Simulation summary

Q: What does r²SCAN on r²SCAN+rVV10 geometries give for a freestanding (001)-oriented HfO₂ thin film 6 cation layers thick, cut from the ferroelectric orthorhombic Pca2_1 phase (c polar, 52 Å² 1×2 cell, 2 × (OH⁻ on the P+ surface, H⁺ on the P− surface), 2 Dy replacing Hf in the outermost cation layer at P−, 1 oxygen vacancy per cell) (remark: the same calculation in r2SCAN+rVV10 missed its lab check; the doped film is only metastable with the dopants in the middle)?
A: The segregation energy from the film's middle (negative if favorable) is -0.311 eV per Dy.